Formula	Symmetry	Case	Functional	Remark	Result
cubic RuAl (ruthenium monoaluminide)	Pm$\bar{3}$m	Ru-site Cr at the (110) generalized stacking fault, at the energy maximum along the [001] slip path,	DFT-r2SCAN	this method probably overstates the magnetism	Bader charge of Cr at the site nearest the fault plane 0.31 e; distance between chromium and its closest atom, for Cr on the site nearest the fault plane 2.516 Å; Bader charge of Cr far from the fault 0.26 e; shortest bond length of Cr in the bulk-like region away from the fault 2.658 Å
cubic Al$_{3}$Sc (scandium trialuminide)	Pm$\bar{3}$m	chromium diffusing by the vacancy mechanism, occupying the Al lattice site, associated with a missing Al atom	DFT-r2SCAN	-	Q$_{B}$(Cr, TS) from Bader charge analysis -0.12 e; Cr magnetic moment at the saddle point 3.83 Bohr magnetons; transition-state relaxation volume 3.2 Å3; shortest Cr–Al separation in the transition-state geometry 2.55 Å; shortest Cr–Sc separation in the transition-state geometry 2.79 Å
single Cr atom on freestanding monolayer 1H-MoSe$_{2}$ with one Mo and three adjacent Se atoms removed from the upper face	-	adsorbed state for incidence from below	r2SCAN+rVV10	-	Cr Bader charge 0.85 e; Hirshfeld spin population of Cr, N↑ − N↓ 3.06 Bohr magnetons; M$_{tot}$ 2 Bohr magnetons; closest Cr–Se distance 2.42 Å; closest Cr–Mo distance 2.77 Å
cubic NiAl (nickel monoaluminide)	Pm$\bar{3}$m	chromium on a nickel site at an antiphase domain boundary lying on (110), R = 1/2[1$\bar{1}$1], after in-plane sliding away from the ideal structure	DFT-r2SCAN	-	Bader charge of Cr at the site nearest the fault plane -0.32 e; distance between chromium and its closest atom, for Cr on the site nearest the fault plane 2.539 Å; Bader charge of Cr far from the fault -0.34 e; shortest bond length of Cr in the bulk-like region away from the fault 2.56 Å; relaxation volume far from the fault 5.5 Å3
one Cr atom on an unsupported 1H-MoS$_{2}$ monolayer in which a single Mo is replaced with Nb	-	at its adsorption site	r2SCAN+rVV10	-	Cr Bader charge 0.94 e; Hirshfeld spin population of Cr, N↑ − N↓ 4.30 Bohr magnetons; M$_{tot}$ 5 Bohr magnetons; closest Cr–S distance 2.38 Å; closest Cr–Nb distance 2.99 Å
Cr adatom on free-standing 1H-WSe$_{2}$ monolayer with a WSe_6 vacancy, one W removed with all six nearest Se	-	at its adsorption site	r2SCAN+rVV10	-	Cr Bader charge 0.65 e; Hirshfeld spin population of Cr, N↑ − N↓ 3.99 Bohr magnetons; M$_{tot}$ 0 Bohr magnetons; closest Cr–W distance 3.07 Å
single Cr atom on free-standing ML h-BN with an B-rich 5-7 tilt grain boundary (B-B bonds, misorientation 21.8°)	-	adsorbed state for incidence from below	r2SCAN+rVV10	-	Cr Bader charge 0.27 e; Hirshfeld spin population of Cr, N↑ − N↓ 5.35 Bohr magnetons; M$_{tot}$ 6 Bohr magnetons; closest Cr–B distance 2.51 Å
Cu	Fm-3m	Cr on Cu's site at the top of the slip by 1/6[11-2] on (111)	DFT-r2SCAN	-	Bader charge of Cr at the site nearest the fault plane 0.74 e; distance between chromium and its closest atom, for Cr on the site nearest the fault plane 2.516 Å; Bader charge of Cr far from the fault 0.75 e; shortest bond length of Cr in the bulk-like region away from the fault 2.56 Å; relaxation volume far from the fault 3.9 Å3